Computed values

Pd2Pt2Te (Cmcm), (010) surface; RPBE; DFT-RPBE adsorption energy E$_{ads}$ of O 2.14 eV; adsorption energy of OOH calculated with the RPBE functional 4.22 eV; energy of adsorption of O minus that of OOH using the Hammer–Hansen–Nørskov revised PBE (RPBE) functional -2.08 eV
full-Heusler Pd$_{2}$MnSn, (111) facet; RPBE; DFT-RPBE adsorption energy E$_{ads}$ of O 0.81 eV; adsorption energy of CO calculated with the RPBE functional -0.44 eV; energy of adsorption of O minus that of CO using the Hammer–Hansen–Nørskov revised PBE (RPBE) functional 1.25 eV
L21 Pd$_{2}$MnIn, (111) facet; RPBE; DFT-RPBE adsorption energy E$_{ads}$ of O 0.54 eV; adsorption energy of CO calculated with the RPBE functional -0.91 eV; energy of adsorption of O minus that of CO using the Hammer–Hansen–Nørskov revised PBE (RPBE) functional 1.46 eV